LiRa2RuO6 (Fm-3m)
functional: HSE06 hybrid DFT
calculated energy band gap: 0.33 eV

Mg2Ni6B (Fm-3m)
functional: r2SCAN meta-GGA
per-atom electron population of the occupied Ni(3d) states: 8.9
E$_{F}$-referenced center of mass of the occupied Ni 3d partial DOS: -1.73 eV
per-atom electron population of the occupied B(2p) states: 2.9
E$_{F}$-referenced center of mass of the occupied B 2p partial DOS: -4.48 eV

orthorhombic CoAsTe (Pbca)
functional: r2SCAN meta-GGA
DOS effective mass m$_{d}$* of the conduction band: 1.5 m_e
effective DOS N$_{c}$ (T = 300 K): 4.6e+19 per cm³
energy separation to the next conduction band: 0.02 eV
m$_{h}$: 0.58 m_e
effective hole mass for density of states calculations: 1.7 m_e
effective valence band density of states (300 K): 5.5e+19 per cm³

orthorhombic Sc$_{2}$SiSe (Cmcm)
functional: r2SCAN meta-GGA
average Bader volume of Sc: 11.6 Å^3
average Bader volume of Si: 24.9 Å^3
average Bader volume of Se: 28.7 Å^3

Ti8Pt3Ag (P4/mmm)
functional: r2SCAN meta-GGA
average Bader volume of Ti: 12.7 Å^3
average Bader volume of Pt: 23.0 Å^3
average Bader volume of Ag: 22.6 Å^3

triclinic Ag$_{5}$Au$_{4}$Al (P$\bar{1}$)
functional: r2SCAN meta-GGA
Drude plasma energy ħΩ_p: 7.06 eV
√⟨v_F²⟩: 11.1 ×10⁵ m/s
product of resistivity and mean free path: 11.4 ×10⁻¹⁶ Ω m²
minimum plasma energy ħω_p: 6.53 eV
plasma frequency along the direction where it is highest: 7.70 eV
ρλ along the most favorable axis: 9.89 ×10⁻¹⁶ Ω m²

monoclinic CsPbCoCl$_{5}$ (C2/c)
functional: r2SCAN+U+rVV10
Co spin moment magnitude (with SOC): 2.60 μ_B

monoclinic Ag$_{2}$CdGaF$_{8}$ (P2/m)
functional: r2SCAN meta-GGA
electric field gradient V$_{zz}$ at Ag: -10.7 ×10²¹ V/m²
asymmetry parameter of the electric field gradient at Ag: 0.24
electric field gradient V$_{zz}$ at Cd: 11.2 ×10²¹ V/m²
asymmetry parameter of the electric field gradient at Cd: 0.27
electric field gradient V$_{zz}$ at Ga: -2.30 ×10²¹ V/m²
asymmetry parameter of the electric field gradient at Ga: 0.37

apatite-type Sr$_{5}$H(PO$_{4}$)$_{3}$
functional: r2SCAN meta-GGA
electron effective mass m*: 1.80 m_e

rhombohedral Li$_{2}$ZnSnF$_{6}$ (R3)
functional: r2SCAN meta-GGA
distance to the convex hull: 77 meV atom⁻¹
cohesion energy: 4.01 eV/atom
ρ$_{calc}$: 4.51 g/cm³
formation energy with SOC: -2.687 eV/atom

orthorhombic Pd$_{3}$Ag$_{2}$Ga (Cmmm)
functional: r2SCAN meta-GGA
ε$_{1}$ at 633 nm: -7.1
optical dielectric constant (imaginary part, 633 nm): 13

trigonal Hg$_{3}$MnO$_{2}$F$_{6}$ (P$\bar{3}$m1)
functional: r2SCAN+U+rVV10
electron effective mass m*: 0.94 m_e

tetragonal Sc$_{3}$Co$_{2}$Zn (P4/mmm)
functional: r2SCAN meta-GGA
E$_{form}$: -0.35 eV/atom

monoclinic NdGaGe$_{2}$O$_{7}$ (P2$_{1}$/c)
functional: HSE06 hybrid DFT
remark: 4f levels left out
calculated direct band gap: 5.12 eV

AuTa2F12 (P-1)
functional: r2SCAN+rVV10
Au spin moment magnitude (with SOC): 0.59 μ_B
total spin magnetic moment with spin-orbit coupling: 0.96 μB per formula unit

orthorhombic Ag$_{2}$BiGeS$_{4}$ (Pmn2$_{1}$)
functional: r2SCAN+rVV10
Fermi-level DOS including spin-orbit effects: 0.20 per eV per atom